DFT results

* scandium(III) telluride (Sc2Te3) (space group Fddd), temperature: 300: Boltzmann equation in r2SCAN average lattice thermal conductivity at 300 K from the Boltzmann transport equation with r2SCAN 3.20 W m-1 K-1, lattice thermal conductivity along the least conductive direction at 300 K (BTE, r2SCAN) 3.01 W m-1 K-1, κ_ph anisotropy ratio (max/min, 300 K, r2SCAN-BTE) 1.13, r2SCAN BTE mode-averaged phonon linewidth normalized by frequency at 300 K 1.84 %, relative coherence contribution to the lattice thermal conductivity at 300 K (BTE, r2SCAN) 6.15 %